First-principles data

With DFT (r2SCAN), we obtain for Cs2MnS2 in Ibam a G of 8 GPa and an elastic modulus of 20 GPa.

With DFT (r2SCAN), we obtain for Y2Pt in Pnma a G of 24 GPa and an elastic modulus of 66 GPa.

With DFT (r2SCAN), we obtain for Ba5ScO6 in C2/m a G of 42 GPa and an elastic modulus of 108 GPa.

With DFT (r2SCAN), we obtain for NdCuAg in C2/m a G of 22 GPa and an elastic modulus of 61 GPa.

With DFT (r2SCAN), we obtain for TiNb2C2 in C2/c a G of 100 GPa and an elastic modulus of 258 GPa.

Calculations on Mg2CdZn2Se5 in Imm2 with r2SCAN+rVV10 yield a G of 20 GPa and an elastic modulus of 55 GPa.

With DFT (r2SCAN), we obtain for Mg2CdWO6 in R3 a G of 60 GPa and an elastic modulus of 158 GPa.

Calculations on KIn2Sn3 in P-3m1 with r2SCAN+rVV10 yield a G of 6 GPa and an elastic modulus of 18 GPa.

With DFT (r2SCAN), we obtain for ScFe10Si2 in Immm a G of 87 GPa and an elastic modulus of 218 GPa.

Calculations on Na5Pd2Tl5 in C2/m with DFT (r2SCAN) yield a G of 9 GPa and an elastic modulus of 25 GPa.

Calculations on Ca3Au in Pnma with r2SCAN+rVV10 yield a G of 11 GPa and an elastic modulus of 30 GPa.

With r2SCAN+rVV10, we obtain for Ca2BiO4 in Pbam a G of 57 GPa and an elastic modulus of 146 GPa.

Calculations on Cd2Ge2Sb3P in C2 with r2SCAN+rVV10 yield a G of 26 GPa and an elastic modulus of 67 GPa.

With DFT (r2SCAN), we obtain for TaNi4Al3 in Im-3m a G of 81 GPa and an elastic modulus of 212 GPa.

With r2SCAN+rVV10, we obtain for Sc2GeTe4 in C2/m a G of 25 GPa and an elastic modulus of 63 GPa.

Calculations on Fe2CoGa in F-43m with DFT (r2SCAN) yield a G of 58 GPa and an elastic modulus of 156 GPa.